Computed values

Q: What does r2SCAN + spin-orbit coupling give for Ag5AsSe4 (P1)?
A: The r2SCAN-calculated gap including spin-orbit effects is 1.06 eV.

Task: estimate the r2SCAN + spin-orbit coupling result for orthorhombic silica (Pnnm, No. 58).
Answer: r2SCAN-calculated gap including spin-orbit effects 6.34 eV
As measured, SiO2 (phase not stated) has a band gap of 9.0 eV (indirect).

Q: What does r2SCAN + spin-orbit coupling give for triclinic C16H15F3N2S (P-1, No. 2)?
A: The r2SCAN-calculated gap including spin-orbit effects is 3.48 eV.

Q: What does r2SCAN + spin-orbit coupling give for monoclinic KYCuBr5 (C2/c, No. 15)?
A: The r2SCAN-calculated gap including spin-orbit effects is 2.29 eV.

Task: estimate the r2SCAN + spin-orbit coupling result for tetragonal RbBa2BiO (P4/mmm, No. 123).
Answer: r2SCAN-calculated gap including spin-orbit effects 0.00 eV

Task: estimate the r2SCAN + spin-orbit coupling result for orthorhombic Cs2LiBaBr5 (Cmc2_1, No. 36).
Answer: r2SCAN-calculated gap including spin-orbit effects 4.62 eV

Q: What does r2SCAN + spin-orbit coupling give for monoclinic Ca2Mg3H10 (C2/m, No. 12)?
A: The r2SCAN-calculated gap including spin-orbit effects is 3.04 eV.

Task: estimate the r2SCAN + spin-orbit coupling result for ZnBeS2 (I-42d).
Answer: r2SCAN-calculated gap including spin-orbit effects 3.55 eV